When the O atom (of those within 4 Å) whose 1s level changes most at interstitial H (charge -1) in amorphous In-Ga-Zn oxide (In:Ga:Zn = 1:3:2) is calculated with LAK ΔSCF on r²SCAN geometries (remark: not checked against measurements; a learned potential made the glass; without the cell's charged background, about 0.2 eV higher per unit of positive charge; some sites aren't minima in HSE06; some sites include a lasting rearrangement of the glass; most sites probably have a lower form), the core-level O 1s binding-energy shift (relative to its element's mean in the defect-free film, mean over 20 sites) is -0.25 eV, the core-level O 1s binding-energy shift (relative to its element's mean in the defect-free film, lowest of 20 sites) is -1.10 eV, the core-level O 1s binding-energy shift (relative to its element's mean in the defect-free film, highest of 20 sites) is 0.31 eV, the core-level O 1s binding-energy shift (relative to its element's mean in the defect-free film, mean over the 7 sites where it's bonded to 2 Ga and 1 Zn) is -0.02 eV, the core-level O 1s binding-energy shift (relative to its element's mean in the defect-free film, mean over the 4 sites where it's bonded to 1 In, 1 Ga and 1 Zn) is -0.59 eV and the core-level O 1s binding-energy shift (relative to its element's mean in the defect-free film, mean over the 3 sites where it's bonded to 1 In, 1 Ga and 2 Zn) is -0.42 eV.
We ran LAK ΔSCF on r²SCAN geometries on an O atom (bonded to 3 Hf at 2.12 to 2.18 Å and 1 Ti at 2.25 Å; 5.1 Å from the defect's centre; 2.2 Å into the monoclinic HfO2(010) from the electrode's outer plane) at an O vacancy (4.2 Å into the monoclinic HfO2(010) from the electrode's outer plane) in a stack of m-phase HfO2(010) film between TiN(001) contacts (remark: atoms' shifts narrowly missed their lab check; one small model of the interface; the stack has a lower, rebuilt form; atoms move off their sites) and found that its core-level O 1s binding-energy shift (relative to the same atom without the defect) is 0.84 eV.
We ran PBEsol ΔSCF on HSE06 geometries on an O atom (bonded to 3 Si at 1.82 to 1.86 Å; 4.2 Å from the defect's centre; 1.0 Å into the amorphous SiO2 from the interface at the Si face (0001) of 4H-SiC) at an O vacancy (charge +2; 3.0 Å into the amorphous SiO2 from the interface at the Si face (0001) of 4H-SiC) in a stack of nitrided 4H-SiC/SiO2 stack with (0001) and (000-1) interfaces (remark: atoms' shifts narrowly missed their lab check; one small model of the interface; not converged with the cell's size) and found that its core-level O 1s binding-energy shift (relative to the same atom without the defect) is 2.46 eV and its initial-state part of the O 1s shift (relative to the same atom without the defect) is 2.88 eV.
When S on O's site in rutile SnO2 (P42/mnm) (charge 0, atom: O with 3 Sn at 1.94 to 2.04 Å, 4.2 Å from the defect) is calculated with r²SCAN ΔSCF (remark: such values missed their lab check), the core-level O 1s binding-energy shift (relative to the perfect crystal) is 0.46 eV, the initial-state part of the O 1s shift (relative to the perfect crystal) is 0.30 eV and the final-state (screening) part of the O 1s shift (relative to the perfect crystal) is 0.16 eV.
We ran PBEsol ΔSCF on r²SCAN geometries on Si_Hf in monoclinic hafnium(IV) oxide (No. 14) (charge 0, atom: O with 3 Hf at 2.06 to 2.16 Å, 2.8 Å from the defect) (remark: such values missed their lab check) and found that its core-level O 1s binding-energy shift (relative to the same site in the perfect crystal) is -0.76 eV and its core-level O 1s binding-energy shift (relative to the mean over O's sites in the perfect crystal) is -0.52 eV.
When an O atom (of a hydroxyl; neighbours In at 2.17 Å (which has 6 O), In at 2.21 Å (6 O), In at 2.34 Å (6 O); H at 1.007 Å; 1.01 Å from the defect) at interstitial H (charge -1; as a hydroxyl; nearest metals In at 2.4 Å, In at 2.6 Å, In at 2.7 Å, In at 2.8 Å and Ga at 3.1 Å) in amorphous In-Ga mixed oxide with a molar In-to-Ga ratio of 2:1 is calculated with LAK ΔSCF on r²SCAN geometries (remark: a learned potential made the glass; metals trap two of the electrons, and in HSE06 such forms are almost never as stable as charge +1; without the cell's charged background, about 0.2 eV higher per unit of positive charge), the core-level O 1s binding-energy shift (relative to its element's mean in the defect-free film) is 1.43 eV.
When an O atom (bonded to 3 Hf at 2.04 to 2.36 Å; 4.7 Å from the defect's centre; 3.3 Å into the amorphous HfO2 from the interface) at an O vacancy (charge 0; 4.1 Å into the amorphous HfO2 from the interface) in a stack of bilayer of a-HfO2 on top of a-Al2O3 is calculated with r²SCAN ΔSCF on HSE06 geometries (remark: atoms' shifts narrowly missed their lab check; one small model of the interface), the core-level O 1s binding-energy shift (relative to the same atom without the defect) is -0.06 eV.
When an O atom (bonded to 1 Ga at 1.86 Å, 1 Zn at 1.99 Å and 2 In at 2.20 to 2.25 Å; 1.7 Å into the amorphous In3GaZn2O8 from the interface) in a stack of amorphous HfO2 on amorphous In3GaZn2O8 is calculated with r²SCAN ΔSCF on HSE06 geometries (remark: atoms' shifts narrowly missed their lab check; one small model of the interface), the core-level O 1s binding-energy shift (relative to the mean line inside the amorphous In3GaZn2O8) is 0.71 eV.
We ran LAK ΔSCF on r²SCAN geometries on an O atom (neighbours Ga at 1.88 Å (which has 5 O), Zn at 1.90 Å (4 O), In at 2.27 Å (5 O), Zn at 2.28 Å (5 O)) in amorphous In-Ga-Zn oxide (In:Ga:Zn = 2:3:1) (defect-free, quenched sample 1) (remark: not checked against measurements; a learned potential made the glass) and found that its core-level O 1s binding-energy shift (relative to its element's mean in the defect-free film) is -0.11 eV.
We ran r²SCAN ΔSCF on HSE06 geometries on an O atom (bonded to 2 Si at 1.65 to 1.70 Å and 1 Hf at 2.18 Å; 4.4 Å into the amorphous HfSiO4 from the interface) in a stack of HfSiO4/Si(001) interface (remark: atoms' shifts narrowly missed their lab check; one small model of the interface) and found that its core-level O 1s binding-energy shift (relative to the mean line inside the amorphous HfSiO4) is 1.63 eV.
We ran HSE06 ΔSCF on r²SCAN geometries on an O atom (neighbours In at 2.13 Å (which has 5 O), Zn at 2.14 Å (5 O), In at 2.19 Å (6 O), In at 2.41 Å (6 O); 3.87 Å from the defect) at interstitial H (charge -1; as H on metal; nearest metals In at 2.0 Å, In at 2.1 Å, In at 2.3 Å, Zn at 2.8 Å and Ga at 3.4 Å) in non-crystalline In–Ga–Zn oxide with [In]:[Ga]:[Zn] = 5:1:3 (remark: not checked against measurements; a learned potential made the glass; usually not the lowest form at this charge; without the cell's charged background, about 0.2 eV higher per unit of positive charge) and found that its core-level O 1s binding-energy shift (relative to its element's mean in the defect-free film) is -0.64 eV.
When Pt_Zr in m-zirconium(IV) oxide (charge 0, atom: O with 1 Pt at 1.98 Å and 2 Zr at 2.08 to 2.12 Å, 2.0 Å from the defect) is calculated with PBEsol ΔSCF on r²SCAN geometries (remark: such values missed their lab check), the core-level O 1s binding-energy shift (relative to the same site in the perfect crystal) is 0.63 eV and the core-level O 1s binding-energy shift (relative to the mean over O's sites in the perfect crystal) is 0.41 eV.
When an O atom (neighbours Ga at 1.88 Å (which has 4 O), Zn at 1.97 Å (4 O), Zn at 2.08 Å (4 O), In at 2.18 Å (6 O)) in non-crystalline In–Ga–Zn oxide with [In]:[Ga]:[Zn] = 4:2:3 (defect-free, melt-quenched sample 5) is calculated with HSE06 ΔSCF on r²SCAN geometries (remark: not checked against measurements; a learned potential made the glass), the core-level O 1s binding-energy shift (relative to its element's mean in the defect-free film) is 0.38 eV.
When As on Si's site next to Hf on Si's site in alpha-quartz SiO2 (P3221) (charge +1, atom: O with 1 As at 1.67 Å and 1 Hf at 1.99 Å, 1.7 Å from the defect) is calculated with PBEsol ΔSCF on r²SCAN geometries (remark: such values missed their lab check), the core-level O 1s binding-energy shift (relative to the perfect crystal) is 1.24 eV.
When an O atom (of a hydroxyl; neighbours Ga at 1.92 Å (which has 4 O), Zn at 2.01 Å (4 O); H at 0.985 Å; 0.99 Å from the defect) at interstitial H (charge -1; as a hydroxyl; nearest metals Ga at 2.4 Å, Zn at 2.5 Å, Zn at 2.5 Å, Zn at 2.6 Å and Zn at 3.0 Å) in amorphous Ga-Zn mixed oxide with a molar Ga-to-Zn ratio of 1:5 is calculated with HSE06 ΔSCF on r²SCAN geometries (remark: a learned potential made the glass; it may ionize in a larger cell; metals trap two of the electrons, and in HSE06 such forms are almost never as stable as charge +1; includes a lasting rearrangement of the glass; without the cell's charged background, about 0.2 eV higher per unit of positive charge), the core-level O 1s binding-energy shift (relative to its element's mean in the defect-free film) is 0.78 eV.
We ran PBEsol ΔSCF on HSE06 geometries on an O atom (bonded to 2 Si at 1.68 Å with an angle of 145°; 3.7 Å from the defect's centre; 2.7 Å into the amorphous Si4O5N2 from the interface) at interstitial H (charge +1; 4.9 Å into the amorphous Si4O5N2 from the interface) in a stack of Si4O5N2/Si(001) interface (remark: atoms' shifts narrowly missed their lab check; one small model of the interface) and found that its core-level O 1s binding-energy shift (relative to the same atom without the defect) is 0.43 eV, its initial-state part of the O 1s shift (relative to the same atom without the defect) is 0.45 eV and its final-state (screening) part of the O 1s shift (relative to the same atom without the defect) is -0.02 eV.
When an O atom (of a hydroxyl; neighbours In at 2.21 Å (which has 5 O), In at 2.25 Å (6 O); H at 0.968 Å; 0.97 Å from the defect) at interstitial H (charge -1; as a hydroxyl; nearest metals In at 2.6 Å, In at 2.6 Å, Zn at 2.7 Å, Zn at 2.8 Å and Zn at 3.0 Å) in non-crystalline In–Ga–Zn oxide with [In]:[Ga]:[Zn] = 2:1:2 is calculated with r²SCAN ΔSCF (remark: a learned potential made the glass; it may ionize in a larger cell; metals trap two of the electrons, and in HSE06 such forms are almost never as stable as charge +1; includes a lasting rearrangement of the glass; without the cell's charged background, about 0.2 eV higher per unit of positive charge), the core-level O 1s binding-energy shift (relative to its element's mean in the defect-free film) is 1.23 eV.
We ran HSE06 ΔSCF on r²SCAN geometries on N on O's site next to interstitial H in bixbyite In2O3 (Ia-3) (charge 0, atom: O with 4 In at 2.11 to 2.28 Å, 2.8 Å from the defect) (remark: such values missed their lab check) and found that its core-level O 1s binding-energy shift (relative to the perfect crystal) is -0.21 eV.
When an O atom (in C3H7O2; bonded to C, and to Si of the surface) of reacted EtCOOH (turned into C3H7O2 (with H from the slab, on Si)) on Si0.5Ge0.5(100)-(2×1) with the dangling bond of every dimer atom saturated by one H (adsorbate coverage of 0.82 per nm²) is calculated with PBEsol ΔSCF on r²SCAN+rVV10 geometries (remark: not checked against measurements; one random arrangement of the alloy; other products may be lower), the core-level O 1s binding-energy shift (relative to O bonded to C in gaseous EtCOOH) is -1.68 eV.
When an O atom (bonded to 4 Hf at 2.07 to 2.30 Å; 2.1 Å from the defect's centre; 5.2 Å into the monoclinic HfO2 from the interface) at interstitial H (charge -1; 4.5 Å into the monoclinic HfO2 from the interface) in a stack of monoclinic HfO2(001) on amorphous SiO2 is calculated with PBEsol ΔSCF on HSE06 geometries (remark: atoms' shifts narrowly missed their lab check; one small model of the interface), the core-level O 1s binding-energy shift (relative to the same atom without the defect) is -0.50 eV, the initial-state part of the O 1s shift (relative to the same atom without the defect) is -0.47 eV and the final-state (screening) part of the O 1s shift (relative to the same atom without the defect) is -0.03 eV.
We ran HSE06 ΔSCF on r²SCAN geometries on an O atom (neighbours Zn at 1.83 Å (which has 3 O), Zn at 1.94 Å (4 O), In at 2.03 Å (5 O)) in low-density non-crystalline InGaZnO4 (mass density 4.75 g/cm³) (defect-free, melt-quenched sample 2) (remark: not checked against measurements; a learned potential made the glass) and found that its core-level O 1s binding-energy shift (relative to its element's mean in the defect-free film) is -0.68 eV.
We ran LAK ΔSCF on r²SCAN geometries on an O atom (neighbours In at 2.16 Å (which has 6 O), In at 2.16 Å (6 O), In at 2.22 Å (5 O), In at 2.32 Å (4 O); 3.7 Å from the defect) at an O vacancy (charge 0; the missing O was bonded to 4 In; nearest metals In at 1.7 Å, In at 2.1 Å, In at 2.5 Å, In at 2.6 Å and Ga at 3.8 Å) in amorphous In-Ga mixed oxide with a molar In-to-Ga ratio of 1:1 (remark: not checked against measurements; a learned potential made the glass; includes a lasting rearrangement of the glass) and found that its core-level O 1s binding-energy shift (relative to its element's mean in the defect-free film) is -0.27 eV.
When an O atom (bonded to C; O-C 1.17 Å) of intact adsorbed CoCp(CO)2 on (111) surface of iridium with 25% of its fcc hollows occupied by oxygen in a 2×2 superstructure (adsorbate coverage of 0.98 per nm²) is calculated with RPBE ΔSCF on r²SCAN+rVV10 geometries (remark: not checked against measurements; partly dissociated, with a bond stretched by over 18%; at best metastable, as a reacted form is lower; a bond of the surface opens), the core-level O 1s binding-energy shift (relative to O bonded to C in gaseous CoCp(CO)2, after adding the adsorbate-free surface's work function) is -2.35 eV.
We ran HSE06 ΔSCF on r²SCAN geometries on an O atom (neighbours Ga at 1.87 Å (which has 4 O), In at 2.21 Å (5 O), In at 2.34 Å (5 O), In at 2.52 Å (6 O); 2.53 Å from the defect) at an O vacancy holding one H (charge +1; as H on metal; the missing O was bonded to 2 In, 1 Ga and 1 Zn; nearest metals Zn at 2.0 Å, In at 2.1 Å, Ga at 2.3 Å, In at 2.5 Å and Zn at 3.2 Å) in non-crystalline In–Ga–Zn oxide with [In]:[Ga]:[Zn] = 3:1:2 (remark: not checked against measurements; a learned potential made the glass; without the cell's charged background, about 0.2 eV higher per unit of positive charge) and found that its core-level O 1s binding-energy shift (relative to its element's mean in the defect-free film) is 0.40 eV.
We ran HSE06 ΔSCF on an O atom (bonded to 2 In at 2.19 to 2.22 Å and 2 Hf at 2.28 to 2.35 Å; 0.3 Å into the amorphous In2O3 from the interface) in a stack of amorphous HfO2 on amorphous In2O3 (remark: atoms' shifts narrowly missed their lab check; one small model of the interface) and found that its core-level O 1s binding-energy shift (relative to the mean line inside the amorphous In2O3) is 0.32 eV.
When an O atom (in OH; bonded to H, and to Si of the surface) of reacted HCOOH (split into OH (on Si) and CHO (on Co and Si)) on bare CoSi2(111) slab whose topmost trilayer is Si–Co–Si (adsorbate coverage of 0.91 per nm²) is calculated with RPBE ΔSCF on r²SCAN+rVV10 geometries (remark: not checked against measurements; other products may be lower), the core-level O 1s binding-energy shift (relative to O bonded to H and C in gaseous HCOOH, after adding the adsorbate-free surface's work function) is -4.34 eV.
When an O atom (neighbours Zn at 1.87 Å (which has 4 O), Zn at 1.91 Å (4 O), In at 2.00 Å (5 O)) in amorphous In-Zn oxide (In:Zn = 1:1) (defect-free, quenched sample 1) is calculated with r²SCAN ΔSCF (remark: not checked against measurements; a learned potential made the glass), the core-level O 1s binding-energy shift (relative to its element's mean in the defect-free film) is -0.17 eV.
When N_i in ordered Hf0.5Zr0.5O2 (No. 7) (polar orthorhombic phase, Hf and Zr in alternate (001) planes, charge -3, on the O site with 2 Zr at 2.04 to 2.16 Å and 1 Hf at 2.13 Å, atom: O with 1 Hf at 2.07 Å, 3 Zr at 2.12 to 2.67 Å, 1 N at 2.32 Å and 5 O at 2.38 to 2.66 Å, part of the defect) is calculated with HSE06 ΔSCF on r²SCAN geometries (remark: such values missed their lab check; metastable, as the same atoms form a lower defect), the core-level O 1s binding-energy shift (relative to the mean over O's sites in the perfect crystal) is -1.41 eV.
We ran LAK ΔSCF on r²SCAN geometries on an O atom (neighbours Zn at 1.94 Å (which has 5 O), Zn at 2.02 Å (4 O), In at 2.08 Å (5 O), Zn at 2.19 Å (4 O); 2.21 Å from the defect) at an O vacancy holding one H (charge -1; as H on metal; the missing O was bonded to 1 In and 3 Zn; nearest metals Ga at 1.5 Å, In at 1.8 Å, Zn at 2.5 Å, Zn at 2.6 Å and Zn at 3.3 Å) in non-crystalline In–Ga–Zn oxide with [In]:[Ga]:[Zn] = 1:1:4 (remark: not checked against measurements; a learned potential made the glass; metals trap two of the electrons, and in HSE06 such forms are almost never as stable as charge +1; without the cell's charged background, about 0.2 eV higher per unit of positive charge) and found that its core-level O 1s binding-energy shift (relative to its element's mean in the defect-free film) is -1.47 eV.
When an O atom (bonded to 3 Al at 1.73 to 1.82 Å; 4.6 Å from the defect's centre; 4.2 Å into the amorphous Al2O3 from the interface) at an O vacancy (charge 0; 3.3 Å into the amorphous Al2O3 from the interface) in a stack of Al2O3/cation-terminated In0.5Ga0.5As(001) is calculated with r²SCAN ΔSCF on HSE06 geometries (remark: atoms' shifts narrowly missed their lab check; one small model of the interface; the alloy is an ordered stand-in), the core-level O 1s binding-energy shift (relative to the mean line inside the amorphous Al2O3 without the defect) is -0.07 eV.
We ran PBEsol ΔSCF on r²SCAN geometries on an O atom (bonded to 2 Hf at 1.91 to 1.97 Å with an angle of 135°; 4.7 Å into the amorphous HfO2 from the electrode's outer plane) in a stack of TiN(001)/a-HfO2/a-SiO2/TiN(001) with 1.7 nm⁻² of excess O (remark: atoms' shifts narrowly missed their lab check; one small model of the interface; the shift's zero is unsure by a few tenths of an eV) and found that its core-level O 1s binding-energy shift (relative to the mean line 3 to 5.5 Å from the metal in the amorphous HfO2) is -0.45 eV, its initial-state part of the O 1s shift (relative to the mean line 3 to 5.5 Å from the metal in the amorphous HfO2) is -0.46 eV and its final-state (screening) part of the O 1s shift (relative to the mean line 3 to 5.5 Å from the metal in the amorphous HfO2) is 0.01 eV.
When an O atom (bonded to Mo, and to Ru of the surface) of intact adsorbed MoOCl4 on Ru(0001), with a quarter layer of O in hcp hollows (2×2) (coverage 0.99 per nm²) is calculated with r²SCAN ΔSCF on r²SCAN+rVV10 geometries (remark: not checked against measurements; at best metastable, as a reacted form is lower), the core-level O 1s binding-energy shift (relative to O bonded to Mo in gaseous MoOCl4, after adding the adsorbate-free surface's work function) is -3.57 eV, the initial-state part of the O 1s shift (relative to O bonded to Mo in gaseous MoOCl4, after adding the adsorbate-free surface's work function) is -0.89 eV and the final-state (screening) part of the O 1s shift (relative to O bonded to Mo in gaseous MoOCl4, after adding the adsorbate-free surface's work function) is -2.68 eV.